Simulation summary

LiMg<sub>4</sub>Os<sub>2</sub>H<sub>13</sub> in P6<sub>3</sub>/mmc, #194, Os vacancy defect (Vac<sub>Os</sub>) by r2SCAN with HSE06 band edges (remark: further charges may be stable) → transition level above valence band (+2/0) 2.48 eV, transition level below conduction band (+2/0) 2.11 eV, transition level above valence band (0/-2) 3.35 eV, transition level below conduction band (0/-2) 1.23 eV
CsGaSe<sub>3</sub> in P2<sub>1</sub>/c, #14, Cl on the Se site (Cl<sub>Se</sub>), reduced coordinates (0.5, 0.67, 0.69), position 4e by r2SCAN+rVV10 with HSE06 band edges (remark: further charges may be stable) → transition level above valence band (+1/-1) 1.13 eV, transition level below conduction band (+1/-1) 1.60 eV
BaAs2O6 in C2/c, interstitial O by r2SCAN with HSE06 band edges → transition level above valence band (-1/-2) 2.48 eV, transition level below conduction band (-1/-2) 2.52 eV
HgInAsSe in R3m, #160, Se-on-As antisite defect (Se<sub>As</sub>) by r2SCAN+rVV10 with HSE06 band edges (remark: Its formation energy is below zero at every Fermi level, so either the crystal takes up this defect in bulk, or a competing phase that would limit it isn't listed) → transition level above valence band (+1/0) 0.20 eV, transition level below conduction band (+1/0) 0.00 eV
silicon (Si), Ga–Ni defect pair (Ga<sub>Si</sub>–Ni<sub>i</sub>) by r²SCAN → transition level above valence band (0/-1) 0.34 eV
K<sub>2</sub>AuP in Cmcm, #63, Au-on-K antisite defect (Au<sub>K</sub>) by r2SCAN+rVV10 with HSE06 band edges → transition level above valence band (0/-1) 1.35 eV, transition level below conduction band (0/-1) 0.14 eV, transition level above valence band (-1/-2) 1.40 eV, transition level below conduction band (-1/-2) 0.09 eV
BeZnSi<sub>2</sub>As<sub>4</sub> in I-4, #82, Si-on-Be antisite defect (Si<sub>Be</sub>) by r2SCAN with HSE06 band edges (remark: further charges may be stable) → transition level above valence band (+2/+1) 1.12 eV, transition level below conduction band (+2/+1) 0.64 eV, transition level above valence band (+1/0) 1.42 eV, transition level below conduction band (+1/0) 0.34 eV
TiSi<sub>2</sub>O<sub>6</sub> in C2/c, #15, H at an interstitial site (H<sub>i</sub>) by DD-RSH-CAM → transition level above valence band (+1/0) 4.51 eV, transition level below conduction band (+1/0) 2.94 eV
ZnBeGe<sub>2</sub>N<sub>4</sub> in I-4, #82, Zn vacancy defect (Vac<sub>Zn</sub>) by HSE → transition level above valence band (+4/+3) 0.04 eV, transition level below conduction band (+4/+3) 3.79 eV, transition level above valence band (+3/+2) 0.10 eV, transition level below conduction band (+3/+2) 3.72 eV, transition level above valence band (+2/0) 0.52 eV, transition level below conduction band (+2/0) 3.31 eV
rhombohedral bismuth triiodide in R-3, #148, H at an interstitial site (H<sub>i</sub>) by r2SCAN+rVV10 with HSE06 band edges (remark: further charges may be stable) → transition level above valence band (+1/-1) 1.85 eV, transition level below conduction band (+1/-1) 1.23 eV
NaBaPdH<sub>3</sub> in P6<sub>3</sub>/mmc, #194, H vacancy defect (Vac<sub>H</sub>) by HSE → transition level above valence band (+1/0) 1.33 eV, transition level below conduction band (+1/0) 1.01 eV, transition level above valence band (0/-1) 1.91 eV, transition level below conduction band (0/-1) 0.44 eV
o-hafnium oxide in Pca2<sub>1</sub>, #29, La–Mg defect pair (La<sub>Hf</sub>–Mg<sub>Hf</sub>) by r²SCAN → transition level above valence band (0/-1) 0.22 eV, transition level above valence band (-1/-3) 0.91 eV